Within ωB97X-D3(BJ), gaseous In(CH2Ph)Cl2⁻ (doublet, anion of: (benzyl)dichloroindium) is found to have a Hirshfeld charge on In of 0.24 e, a Hirshfeld charge on the benzyl ligand of -0.37 e, a Hirshfeld q$_{min}$(Cl) of -0.45 e, a maximum Cl partial atomic charge (Hirshfeld) of -0.43 e, an In Hirshfeld spin population of 0.67 and a Hirshfeld spin population on the benzyl ligand of 0.18. gaseous InCl2(NH2)⁻ (doublet, anion of: amidodichloroindium) was studied in ωB97X-D3(BJ), where its Hirshfeld charge on In equals 0.25 e, its charge on each chlorine atom by Hirshfeld partitioning equals -0.45 e, its Hirshfeld group charge q(NH2) of the amido ligand equals -0.35 e, its In Hirshfeld spin population equals 0.71, its spin population (Hirshfeld) of each chlorine atom equals 0.09 and its amido ligand spin population (Hirshfeld) equals 0.11. gaseous InMe2(NHMe)⁻ (doublet, anion of: dimethyl(methylamido)indium) was studied in ωB97X-D3(BJ), where its Hirshfeld charge on In equals 0.13 e, its Hirshfeld charge on each CH3 ligand equals -0.35 e, its Hirshfeld charge on the methylamido ligand equals -0.43 e, its In Hirshfeld spin population equals 0.71, its Hirshfeld spin density on each methyl ligand equals 0.1 and its Hirshfeld spin population on the methylamido ligand equals 0.10. Within ωB97X-D3(BJ), gaseous InCl2(Me-amd)⁻ (doublet, anion of: dichloro(N,N'-dimethylacetamidinato)indium) is found to have a Hirshfeld charge on In of 0.30 e, a Hirshfeld q$_{min}$(Cl) of -0.46 e, a maximum Cl partial atomic charge (Hirshfeld) of -0.44 e, a Hirshfeld charge on the N,N'-dimethylacetamidinato ligand of -0.41 e, an In Hirshfeld spin population of 0.68 and a min. Hirshfeld spin on one Cl atom of 0.08. Within ωB97X-D3(BJ), gaseous InClI2⁺ (doublet, cation of: chlorodiiodoindium) is found to have a Hirshfeld charge on In of 0.68 e, a Hirshfeld charge on Cl of -0.09 e, a charge on each iodine atom by Hirshfeld partitioning of 0.21 e, an In Hirshfeld spin population of 0.01, a Cl Hirshfeld spin population of 0.00 and a spin population (Hirshfeld) of each iodine atom of 0.49. gaseous In(C5Me5)Me (name: methyl(pentamethylcyclopentadienyl)indium) was studied in ωB97X-D3(BJ), where its Hirshfeld charge on In equals 0.31 e, its Hirshfeld charge on the pentamethylcyclopentadienyl ligand equals -0.16 e, its methyl ligand charge (Hirshfeld) equals -0.15 e, its In Hirshfeld spin population equals 0.50, its Hirshfeld spin population on the pentamethylcyclopentadienyl ligand equals 0.20 and its methyl Hirshfeld spin population equals 0.30. Within ωB97X-D3(BJ), gaseous InH2(OiPr)⁻ (doublet, anion of: dihydrido(isopropoxo)indium) is found to have a Hirshfeld charge on In of -0.01 e, a Hirshfeld charge q per single-atom H ligand on the central In of -0.22 e, an OiPr Hirshfeld charge of -0.54 e, an In Hirshfeld spin population of 0.76, a lowest Hirshfeld spin population among terminal H ligands on the In center of 0.07 and a maximum Hirshfeld spin population (α − β) of one monoatomic hydrogen ligand on the central indium of 0.08. Within ωB97X-D3(BJ), gaseous InCl(NMe2)2⁺ (doublet, cation of: chlorobis(dimethylamido)indium) is found to have a Hirshfeld charge on In of 0.76 e, a Hirshfeld charge on Cl of -0.17 e, a q$_{min}$ (Hirshfeld, one NMe2 ligand) of -0.02 e, a most positive Hirshfeld (stockholder) charge on a coordinated N(CH₃)₂ group of 0.43 e, an In Hirshfeld spin population of 0.02 and a Cl Hirshfeld spin population of 0.00.